First-principles data

| Formula | Symmetry | Case | Functional | Remark | Result |
|---|---|---|---|---|---|
| Fe2Ni3Al | P4/mmm | interstitial H | r²SCAN | in a cell of 24 atoms | binding energy of one added H atom -0.14 eV; volume that one added H atom takes up 2.3 Å³ |
| O3-Ni2Na3SbO6 | - | - | r²SCAN+U | - | bulk modulus 119 GPa |